First-principles data

Task: estimate the r2SCAN+rVV10 result for BiInSnGeTe6 in #147 (temperature: 300).
Answer: c-axis lattice thermal conductivity at room temperature from the Boltzmann transport equation with r2SCAN 0.61 W/m·K

Task: estimate the Boltzmann equation in the hybrid HSE06 result for Pt2SnO6 in #6 (temperature: 300).
Answer: HSE06-BTE ⟨κl⟩ at room temperature 51.88 W/m·K, lowest principal lattice thermal conductivity κ_lat at room temperature with the HSE06 hybrid functional 6.87 W/m·K, lattice thermal conductivity anisotropy κ_max/κ_min at room temperature (HSE06) 16.8, HSE06 average phonon linewidth-to-frequency ratio at room temperature 0.4 % and relative coherence contribution to the lattice thermal conductivity at room temperature (BTE, HSE06) 0.39 %

Task: estimate the Boltzmann equation in r2SCAN result for MgSc2O4 in Fd-3m.
Answer: relative coherence contribution to the lattice thermal conductivity at room temperature (BTE, r2SCAN) 3.08 %, κph anisotropy ratio (max/min, 300 K, r2SCAN-BTE) 1.00, lowest principal lattice thermal conductivity at room temperature from the phonon Boltzmann equation with r2SCAN force constants 23.13 W/m·K, mean relative phonon linewidth at room temperature (BTE, r2SCAN) 1.13 % and lattice thermal conductivity (κxx + κyy + κzz)/3 at room temperature in r2SCAN 23.1 W/m·K

Q: What does HSE06 give for LaCrS3 in Pnma?
A: The calculated direct gap Eg^dir is 1.28 eV and the bandgap calculated with spin–orbit coupling (SOC) is 1.25 eV.

Task: estimate the r2SCAN+U with the gap of HSE06, with independent particles result for CuTiO3 in Ibca.
Answer: imaginary refractive index k of the film at 193 nm 1.17 and optical constant n of the film at a wavelength of 193 nm 2.12

Q: What does r2SCAN give for Zn3In2As2Se2S in Imm2?
A: The total magnetic moment per atom is 0.00 Bohr magnetons per atom.

Task: estimate the MPB, on r2SCAN with the gap of HSE06 result for HP-Bi2O3 in #159.
Answer: smallest centre-to-centre separation of a waveguide pair at λ = 633 nm 683 nm

Q: What does derived from AMSET without the carriers' screening of phonons (r2SCAN's bands fitted to HSE06's, with spin-orbit coupling), and from the phonons' Boltzmann equation (r2SCAN+U) give for Sr5Cu2O8 in #139?
A: The peak p-type ZT at 600 K with the lattice thermal conductivity scaled from 300 K is 0.060.

Task: estimate the r2SCAN, of the electrons alone, at long wavelengths result for La8Ge10Si8O13 in #164.
Answer: optical refractive index 2.886 and birefringence 0.502

Task: estimate the r2SCAN result for Mo3O8F2 in #1.
Answer: cell volume per atom 13.0 A^3/atom

Task: estimate the r2SCAN result for the (0001) surface of ZnGe2F6 in #147.
Answer: surface energy σ 0.02 J/m^2

Task: estimate the r2SCAN result for the (101) surface of beta1-NiZn in P4/mmm (no spin).
Answer: work function φ 4.85 eV

Q: What does r2SCAN give for the (10-10) surface of GeSiB38As38 in P3?
A: The surface energy σ is 1.80 J/m^2.

Task: estimate the DD-r2SCANH with spin-orbit coupling result for BiGaO3 in #26.
Answer: Eg^dir − Eg (DD-r2SCANH) 0.27 eV

Q: What does r2SCAN give for CaHgTi2O6 in #121?
A: The E_form is -2.74 eV per atom.

Q: What does r2SCAN give for Te5Se in P2/c?
A: The E_form is 0.03 eV per atom.

Q: What does strained cells' levels (r2SCAN, without spin-orbit coupling) give for YBi3Te6 in #166 (temperature: 900, bands: hse06, carriers: holes, doping: 19)?
A: The valence-band deformation potential is 2.5 eV.

Task: estimate the r2SCAN result for YBiGaAlO6 in #4.
Answer: calculated band gap 3.87 eV

Task: estimate the r2SCAN result for the (130) surface of LaBiO2Te in Cmcm.
Answer: surface energy σ 0.63 J/m^2

Task: estimate the r2SCAN+rVV10 result for OsAs4 in P21/c.
Answer: bulk modulus 137 GPa

Q: What does r2SCAN give for SrLu3AlSiO9 in #14?
A: The bulk modulus is 138 GPa.

Q: What does PBEsol, with HSE06's band energies give for BaMg2Sb2 in P-3m1 (carriers: electrons)?
A: The acoustic phonon contribution to electron resistivity (to the nearest 5%) is 10 % and the electron density-of-states effective mass (HSE06) is 1.17 m_e.

Q: What does HSE06 give for Sn4Ge4SeS7 in #6?
A: The calculated band gap is 1.40 eV.

Task: estimate the r2SCAN result for Ca2P in #166 (remark: the magnetic order is undecided).
Answer: maximum local moment m_max 0.07 μ_B, magnetic polarization J 0.08 T and spin polarization ratio at the Fermi energy (absolute value) 32 %